First-principles data

Ru₂B₃ (space group P6₃/mmc) was studied in PBEsol+DMFT, where its largest long-lived d-shell local moment in the paramagnetic state equals 0.057 μ_B, its largest instantaneous d-electron local moment equals 1.512 μ_B and its quasiparticle mass enhancement 1/Z equals 1.116.
Within PBEsol+DMFT, Hf₅Mn₄Cu (space group P4/mmm) (+1.2% uniaxial strain parallel to [110]) is found to have a largest long-lived d-shell local moment in the paramagnetic state of 0.819 μ_B, a largest instantaneous d-electron local moment of 2.049 μ_B and a quasiparticle mass enhancement 1/Z of 1.478.